Simulation summary

monoclinic TlI₂Br₆ (space group C2/c) was studied in r2SCAN+rVV10, where its mean Bader basin volume (Tl) equals 19.6 Å³, its mean Bader basin volume (I) equals 39.9 Å³ and its mean Bader basin volume (Br) equals 36.5 Å³.

Within r2SCAN+rVV10, trigonal lithium lead lanthanum chloride LiPbLaCl₆ (space group P-31c) is found to have a theoretical least direct gap of 4.36 eV and a theoretical band gap with spin-orbit coupling of 3.59 eV.